Simulation summary

1. tetragonal ScZrN₂ (P4/mmm): DFT (r2SCAN) bulk modulus 239 GPa
2. monoclinic AcBi₂ (C2/m): r²SCAN+rVV10 shear modulus 22 GPa, Young's modulus 57 GPa
3. Cu2Si (Fm-3m): G0W0 from r²SCAN lifetime of electrons at 2 eV by G0W0 7.5 fs, inelastic mean free path of electrons at 2 eV by G0W0 6.9 nm, inelastic mean free path of electrons at 5 eV by G0W0 3.2 nm, lifetime of holes at 2 eV by G0W0 9.9 fs, inelastic mean free path of holes at 2 eV by G0W0 5.7 nm
4. Cs2CuSbCl6 (Fm-3m), temperature: 300, bands: hse06, carriers: electrons, doping: 19: AMSET without the carriers' screening of phonons (r²SCAN's bands fitted to HSE06's, with spin-orbit coupling) Seebeck coefficient with 10¹⁹ electrons per cm³ at 300 K by AMSET -271 μV/K, peak power factor with electrons at 300 K by AMSET 3.8 μW/(cm K²), peak power factor with electrons at 300 K by AMSET along the best axis 3.8 μW/(cm K²), ratio of the best axis's peak power factor with electrons at 300 K by AMSET to the worst axis's at that doping 1.0, peak figure of merit with electrons at 300 K for an assumed lattice 0.10
5. RuO2 (P42/mnm), (210) surface: DFT (r2SCAN) surface energy 1.60 J/m2
6. Lu2ZnGaGeAsO2 (R3m): DFT (r2SCAN) bulk modulus 97 GPa
7. La3Ga5O12 (Ia-3d): r²SCANh, of the electrons alone, at long wavelengths birefringence 0.000, refractive index 1.954
8. ZrSnTe3 (Pnma): phonons at Γ and the response to a field (r²SCAN+rVV10) static permittivity, as AMSET was given it 29.0, polar phonon's effective energy 14 meV